Simulation summary

Q: What does DFT-r2SCAN give for an O vacancy with added 2 F near the interface of SiO2 on the polar faces of 4H-SiC (0.9 Å from interface 1 on the amorphous SiO$_{2}$ side, Si-face (0001) 4H-SiC/SiO$_{2}$ interface) (remark: one site in one model; shallow levels aren't counted)?
A: The energetically favoured defect charge q throughout the energy gap of 4H-SiC is 0.00 e.